DFT results

Task: estimate the r2SCAN meta-GGA result for BAl5N4P2 [P3m1, No. 156].
Answer: formation enthalpy -1.08 eV per atom

Task: estimate the DFT (PBEsol) result for BaCuZnGa2 [I-4m2, No. 119] (keeping the BaAuZnGa2 lattice).
Answer: D(E) averaged from about 0.2 eV below to about 0.2 eV above EF 0.639 states/eV per atom, direction-averaged ωp 4.600 eV, intraband plasma energy for polarisation parallel to the basal plane 4.559 eV, bare c-axis plasma frequency ωp,c 4.682 eV, product of resistivity and electron mean free path, averaged over directions 14.10 10⁻¹⁶ Ω m² and ab-plane ρ × λ 13.12 10⁻¹⁶ Ω m²